DFT results

Task: estimate the B2GP-PLYP-D3(BJ)//ωB97X-D3(BJ) result for electron-impact ion-pair formation from gas-phase SiBr3I giving SiBr3⁺ and I⁻ (remark: not checked against measurements).
Answer: thermochemical reaction threshold ΔE(0 K) 7.60 eV

Q: What does CCSD(T)//ωB97X-D3(BJ) give for the gas-phase ion-pair formation e⁻ + MgHEt → MgH⁺ + C2H5⁻ + e⁻ (remark: not checked against measurements)?
A: The thermochemical reaction threshold ΔE(0 K) is 9.58 eV.

Q: What does B2GP-PLYP-D3(BJ)//ωB97X-D3(BJ) give for the gas-phase dissociative ionization e⁻ + HfCp(OMe)3 → Hf(OMe)3 + Cp⁺ + 2 e⁻ (remark: not checked against measurements)?
A: The thermochemical reaction threshold ΔE(0 K) is 12.47 eV.

Q: What does B2GP-PLYP-D3(BJ)//ωB97X-D3(BJ) give for e + PtO(OH) → OH + PtO+ + 2e (dissociative ionization, gas phase) (remark: not checked against measurements; spin-contaminated)?
A: The thermochemical reaction threshold ΔE(0 K) is 13.30 eV.

Q: What does r2SCAN-D4//ωB97X-D3(BJ) give for the gas-phase dissociative ionization e⁻ + GaCl2(OtBu) → GaCl(OtBu) + Cl⁺ + 2 e⁻ (remark: not checked against measurements)?
A: The thermochemical reaction threshold ΔE(0 K) is 17.15 eV.

Q: What does B2GP-PLYP-D3(BJ)//ωB97X-D3(BJ) give for the SiH(AsH3) + H⁺ + 2e⁻ channel in the electron ionization of gas-phase SiH2(AsH3) (remark: not checked against measurements)?
A: The thermochemical reaction threshold ΔE(0 K) is 16.71 eV.

Q: What does ωB97M-V//ωB97X-D3(BJ) give for the gas-phase dissociative electron attachment e⁻ + HNMe2 → NHMe + CH3⁻ (parent molecule: dimethylamine) (remark: not checked against measurements)?
A: The thermochemical reaction threshold ΔE(0 K) is 3.38 eV.

Q: What does ωB97M-V//ωB97X-D3(BJ) give for Rh⁻ production from gas-phase RhCl by electron attachment with Cl atom loss (remark: not checked against measurements; unsure, as CCSD(T) disagrees; an atom's spin-orbit lowering may be too small)?
A: The thermochemical reaction threshold ΔE(0 K) is 2.73 eV.

Q: What does PBE0-D3(BJ)//ωB97X-D3(BJ) give for the gas-phase dissociative ionization e⁻ + Mo(NtBu)(NMe2)2 → Mo(NtBu)(NMe2) + NMe2⁺ + 2 e⁻ (remark: not checked against measurements; a ground state's spin is unsure; the ion is taken intact, though it has a lower isomer)?
A: The thermochemical reaction threshold ΔE(0 K) is 11.55 eV.

Q: What does B2GP-PLYP-D3(BJ)//ωB97X-D3(BJ) give for the gas-phase dissociative ionization e⁻ + Ru(allyl)Cl(CO)2 → RuCl(CO)2 + allyl⁺ + 2 e⁻ (remark: not checked against measurements)?
A: The thermochemical reaction threshold ΔE(0 K) is 10.49 eV.

Task: estimate the PBE0-D3(BJ)//ωB97X-D3(BJ) result for the electron-attachment-induced cleavage of vapor-phase WClBr2 into neutral WBr2 and the atomic chlorine anion (remark: not checked against measurements).
Answer: thermochemical reaction threshold ΔE(0 K) 0.90 eV

Q: What does ωB97M-V//ωB97X-D3(BJ) give for the gas-phase ion-pair formation e⁻ + GeH3(NMe2) → GeH3⁻ + NMe2⁺ + e⁻ (remark: not checked against measurements; a ground state's spin is unsure; the ion is taken intact, though it has a lower isomer)?
A: The thermochemical reaction threshold ΔE(0 K) is 10.17 eV.